First-principles data

r²SCAN run on VCoNiZn (space group F-43m) finished: imaginary part of the dielectric constant due to interband transitions at 0.5 eV = 25, imaginary part of the dielectric constant due to interband transitions at 0.75 eV = 30, imaginary part of the dielectric constant due to interband transitions at 1 eV = 24, imaginary part of the dielectric constant due to interband transitions at 1.25 eV = 24, imaginary part of the dielectric constant due to interband transitions at 1.5 eV = 33, imaginary part of the dielectric constant due to interband transitions at 2 eV = 31
r²SCAN run on MgRhSb (space group F-43m) finished: imaginary part of the dielectric constant due to interband transitions at 3 eV = 2.6, imaginary part of the dielectric constant due to interband transitions at 5 eV = 4.4
r²SCAN run on Ir5W4Ta (space group P4/mmm, tetragonal) finished: imaginary part of the dielectric constant due to interband transitions at 3 eV = 24, imaginary part of the dielectric constant due to interband transitions at 5 eV = 15
r²SCAN run on AlMg4Sr (space group Pmma, orthorhombic) finished: imaginary part of the dielectric constant due to interband transitions at 3 eV = 6.4, imaginary part of the dielectric constant due to interband transitions at 5 eV = 1.7
r²SCAN run on Au2AgMg8 (space group C2/m, monoclinic) finished: imaginary part of the dielectric constant due to interband transitions at 3 eV = 4.1, imaginary part of the dielectric constant due to interband transitions at 5 eV = 1.4
r²SCAN run on Pt5Pd2P2 (space group P-1, triclinic) finished: imaginary part of the dielectric constant due to interband transitions at 3 eV = 14, imaginary part of the dielectric constant due to interband transitions at 5 eV = 7.8
r²SCAN run on In3Zn2Sr3 (space group Cmcm, orthorhombic) finished: imaginary part of the dielectric constant due to interband transitions at 3 eV = 12, imaginary part of the dielectric constant due to interband transitions at 5 eV = 3.9
r²SCAN run on YSc2SnC (space group P4/mmm) finished: imaginary part of the dielectric constant due to interband transitions at 3 eV = 17, imaginary part of the dielectric constant due to interband transitions at 5 eV = 6.9
r²SCAN run on Rh2NiYSi2 (space group Imma, orthorhombic) finished: imaginary part of the dielectric constant due to interband transitions at 3 eV = 11, imaginary part of the dielectric constant due to interband transitions at 5 eV = 8.7
r²SCAN run on IrRhCa4 (space group C2/c, monoclinic) finished: imaginary part of the dielectric constant due to interband transitions at 0.5 eV = 36, imaginary part of the dielectric constant due to interband transitions at 0.75 eV = 31, imaginary part of the dielectric constant due to interband transitions at 1 eV = 27, imaginary part of the dielectric constant due to interband transitions at 1.25 eV = 21, imaginary part of the dielectric constant due to interband transitions at 1.5 eV = 17, imaginary part of the dielectric constant due to interband transitions at 2 eV = 13
r²SCAN run on KCuScS3 (space group P21/m) finished: imaginary part of the dielectric constant due to interband transitions at 3 eV = 3.4, imaginary part of the dielectric constant due to interband transitions at 5 eV = 5.6
r²SCAN run on Zn2Ag3La (space group Cmcm, orthorhombic) finished: imaginary part of the dielectric constant due to interband transitions at 3 eV = 7.8, imaginary part of the dielectric constant due to interband transitions at 5 eV = 6.2
r²SCAN run on Cu2Au6Ge (space group C2/m) finished: imaginary part of the dielectric constant due to interband transitions at 0.5 eV = 148, imaginary part of the dielectric constant due to interband transitions at 0.75 eV = 92, imaginary part of the dielectric constant due to interband transitions at 1 eV = 44, imaginary part of the dielectric constant due to interband transitions at 1.25 eV = 26, imaginary part of the dielectric constant due to interband transitions at 1.5 eV = 17, imaginary part of the dielectric constant due to interband transitions at 2 eV = 11
r²SCAN run on MoW4V (space group P-3m1, trigonal) finished: imaginary part of the dielectric constant due to interband transitions at 0.5 eV = 33, imaginary part of the dielectric constant due to interband transitions at 0.75 eV = 22, imaginary part of the dielectric constant due to interband transitions at 1 eV = 34, imaginary part of the dielectric constant due to interband transitions at 1.25 eV = 35, imaginary part of the dielectric constant due to interband transitions at 1.5 eV = 32, imaginary part of the dielectric constant due to interband transitions at 2 eV = 24
r²SCAN run on PtPdLa (space group Cmcm, orthorhombic) finished: imaginary part of the dielectric constant due to interband transitions at 0.5 eV = 36, imaginary part of the dielectric constant due to interband transitions at 0.75 eV = 32, imaginary part of the dielectric constant due to interband transitions at 1 eV = 24, imaginary part of the dielectric constant due to interband transitions at 1.25 eV = 23, imaginary part of the dielectric constant due to interband transitions at 1.5 eV = 24, imaginary part of the dielectric constant due to interband transitions at 2 eV = 17
r²SCAN run on Rh6Zr2B (space group Fm-3m, cubic) finished: imaginary part of the dielectric constant due to interband transitions at 0.5 eV = 35, imaginary part of the dielectric constant due to interband transitions at 0.75 eV = 36, imaginary part of the dielectric constant due to interband transitions at 1 eV = 37, imaginary part of the dielectric constant due to interband transitions at 1.25 eV = 17, imaginary part of the dielectric constant due to interband transitions at 1.5 eV = 13, imaginary part of the dielectric constant due to interband transitions at 2 eV = 21
r²SCAN run on In2Ag2Ba (space group C2/c, monoclinic) finished: imaginary part of the dielectric constant due to interband transitions at 3 eV = 8.9, imaginary part of the dielectric constant due to interband transitions at 5 eV = 3.8
r²SCAN run on LaNiGa (space group Pnma) finished: imaginary part of the dielectric constant due to interband transitions at 0.5 eV = 71, imaginary part of the dielectric constant due to interband transitions at 0.75 eV = 45, imaginary part of the dielectric constant due to interband transitions at 1 eV = 35, imaginary part of the dielectric constant due to interband transitions at 1.25 eV = 21, imaginary part of the dielectric constant due to interband transitions at 1.5 eV = 20, imaginary part of the dielectric constant due to interband transitions at 2 eV = 22
r²SCAN run on Y6GeS4 (space group Cmcm) finished: imaginary part of the dielectric constant due to interband transitions at 0.5 eV = 65, imaginary part of the dielectric constant due to interband transitions at 0.75 eV = 38, imaginary part of the dielectric constant due to interband transitions at 1 eV = 29, imaginary part of the dielectric constant due to interband transitions at 1.25 eV = 21, imaginary part of the dielectric constant due to interband transitions at 1.5 eV = 17, imaginary part of the dielectric constant due to interband transitions at 2 eV = 7.2
r²SCAN run on CuPd2W (space group R3m, rhombohedral) finished: imaginary part of the dielectric constant due to interband transitions at 0.5 eV = 58, imaginary part of the dielectric constant due to interband transitions at 0.75 eV = 60, imaginary part of the dielectric constant due to interband transitions at 1 eV = 49, imaginary part of the dielectric constant due to interband transitions at 1.25 eV = 38, imaginary part of the dielectric constant due to interband transitions at 1.5 eV = 29, imaginary part of the dielectric constant due to interband transitions at 2 eV = 21
r²SCAN run on RhV2Ta (space group P4_2/mmc, tetragonal) finished: imaginary part of the dielectric constant due to interband transitions at 3 eV = 18, imaginary part of the dielectric constant due to interband transitions at 5 eV = 11
r²SCAN run on Ca4Cu3Ga (space group Pmm2) finished: imaginary part of the dielectric constant due to interband transitions at 0.5 eV = 91, imaginary part of the dielectric constant due to interband transitions at 0.75 eV = 43, imaginary part of the dielectric constant due to interband transitions at 1 eV = 22, imaginary part of the dielectric constant due to interband transitions at 1.25 eV = 17, imaginary part of the dielectric constant due to interband transitions at 1.5 eV = 14, imaginary part of the dielectric constant due to interband transitions at 2 eV = 8.2
r²SCAN run on Al2Au2AgMgY3 (space group Amm2, orthorhombic) finished: imaginary part of the dielectric constant due to interband transitions at 0.5 eV = 54, imaginary part of the dielectric constant due to interband transitions at 0.75 eV = 30, imaginary part of the dielectric constant due to interband transitions at 1 eV = 28, imaginary part of the dielectric constant due to interband transitions at 1.25 eV = 32, imaginary part of the dielectric constant due to interband transitions at 1.5 eV = 26, imaginary part of the dielectric constant due to interband transitions at 2 eV = 19
r²SCAN run on Sr2RhAgC (space group P4/mmm) finished: imaginary part of the dielectric constant due to interband transitions at 3 eV = 7.3, imaginary part of the dielectric constant due to interband transitions at 5 eV = 3.1
r2SCAN+rVV10 run on Y4SiSbTe2 (space group P2/m, monoclinic) finished: imaginary part of the dielectric constant due to interband transitions at 3 eV = 7.6, imaginary part of the dielectric constant due to interband transitions at 5 eV = 10
r²SCAN run on NbPd3Pt4 (space group I4/mmm) finished: imaginary part of the dielectric constant due to interband transitions at 0.5 eV = 87, imaginary part of the dielectric constant due to interband transitions at 0.75 eV = 84, imaginary part of the dielectric constant due to interband transitions at 1 eV = 69, imaginary part of the dielectric constant due to interband transitions at 1.25 eV = 71, imaginary part of the dielectric constant due to interband transitions at 1.5 eV = 49, imaginary part of the dielectric constant due to interband transitions at 2 eV = 31
r2SCAN+rVV10 run on Zr3Te2 (space group I4/mmm) finished: imaginary part of the dielectric constant due to interband transitions at 3 eV = 14, imaginary part of the dielectric constant due to interband transitions at 5 eV = 8.9
r²SCAN run on Al2Co (space group I4/mmm, tetragonal) finished: imaginary part of the dielectric constant due to interband transitions at 0.5 eV = 8.4, imaginary part of the dielectric constant due to interband transitions at 0.75 eV = 8.4, imaginary part of the dielectric constant due to interband transitions at 1 eV = 11, imaginary part of the dielectric constant due to interband transitions at 1.25 eV = 19, imaginary part of the dielectric constant due to interband transitions at 1.5 eV = 23, imaginary part of the dielectric constant due to interband transitions at 2 eV = 23
r²SCAN run on Ti2RuGa2 (space group P4/mbm) finished: imaginary part of the dielectric constant due to interband transitions at 0.5 eV = 42, imaginary part of the dielectric constant due to interband transitions at 0.75 eV = 46, imaginary part of the dielectric constant due to interband transitions at 1 eV = 44, imaginary part of the dielectric constant due to interband transitions at 1.25 eV = 32, imaginary part of the dielectric constant due to interband transitions at 1.5 eV = 30, imaginary part of the dielectric constant due to interband transitions at 2 eV = 29
r²SCAN run on Al3Ir2NiZr2Hf (space group Amm2, orthorhombic) finished: imaginary part of the dielectric constant due to interband transitions at 0.5 eV = 52, imaginary part of the dielectric constant due to interband transitions at 0.75 eV = 25, imaginary part of the dielectric constant due to interband transitions at 1 eV = 24, imaginary part of the dielectric constant due to interband transitions at 1.25 eV = 28, imaginary part of the dielectric constant due to interband transitions at 1.5 eV = 37, imaginary part of the dielectric constant due to interband transitions at 2 eV = 22
r²SCAN run on Al2Ga5 (space group P4/mbm, tetragonal) finished: imaginary part of the dielectric constant due to interband transitions at 0.5 eV = 242, imaginary part of the dielectric constant due to interband transitions at 0.75 eV = 167, imaginary part of the dielectric constant due to interband transitions at 1 eV = 92, imaginary part of the dielectric constant due to interband transitions at 1.25 eV = 57, imaginary part of the dielectric constant due to interband transitions at 1.5 eV = 41, imaginary part of the dielectric constant due to interband transitions at 2 eV = 20
r²SCAN run on Sn4In3AgSr2 (space group P-4m2, tetragonal) finished: imaginary part of the dielectric constant due to interband transitions at 0.5 eV = 37, imaginary part of the dielectric constant due to interband transitions at 0.75 eV = 24, imaginary part of the dielectric constant due to interband transitions at 1 eV = 16, imaginary part of the dielectric constant due to interband transitions at 1.25 eV = 13, imaginary part of the dielectric constant due to interband transitions at 1.5 eV = 19, imaginary part of the dielectric constant due to interband transitions at 2 eV = 29